GGA-PBE predicts that MnZn4S5 [P3m1] (biaxially strained by -1.6% in the (11-20) plane) has a lattice constant a of 3.839 Å, a lattice constant c of 31.27 Å, a density of 3.909 g/cm³, a mean distance to the nearest neighbour of 2.347 Å, a shortest distance from Mn to its first shell of neighbours of 2.386 Å and a longest distance from Mn to its first shell of neighbours of 2.393 Å.
GGA-PBE predicts that Sr4ScNbO8 [C2/m] (ε_[010] = +0.5%, uniaxial) has a lattice constant a of 13.39 Å, a lattice constant b of 4.068 Å, a lattice constant c of 8.113 Å, a density of 4.865 g/cm³, a mean distance to the nearest neighbour of 2.147 Å and a shortest distance from Sr to its first shell of neighbours of 2.397 Å.